{"compound": "CoNi2Al2", "system": "(001) film, about 7 Å thick (on the ordered crystal's own axes)", "method": "r²SCAN", "workfunction [eV]": 4.74}
{"compound": "Ni2AuAgSn4", "space_group": "C2/m", "system": "(010) surface, 10.2 Å film", "method": "BEEF-vdW", "DOS within ~0.2 eV of E_F [states/eV per atom]": 0.577}